Calculated properties

Compound; Space group; System; Functional; Result
Bi8S9; R-3m, no. 166; -; r2SCAN+D3(BJ); formation energy from the elements -0.42 eV per atom
TiSnBa2O6; P4/mmm, no. 123; -2% (001) biaxial strain; PET-MAD-S 1.6 (machine-learned potential); "strain-induced change in total energy 11.64 meV/atom; ⟨σ∥⟩ (tension positive) -7.162 GPa"
In2ScYN4; C2, no. 5; -; PET-OMat-S (machine-learned potential); "G_VRH 93.64 GPa; Young's modulus (Voigt–Reuss–Hill average) 234.8 GPa; highest Gamma-point phonon wavenumber of the calculated cell 564.5 cm^-1; relative energy taking the Pmm2 atomic ordering with 46% unlike-species pairs as zero 8.972 meV/atom; Poisson's ratio (Voigt–Reuss–Hill average) 0.254; longitudinal sound velocity vl (polycrystalline) 6.541 km s⁻¹"
NbTi3N4; Cmmm, no. 65; -; PBEsol; bulk modulus 309 GPa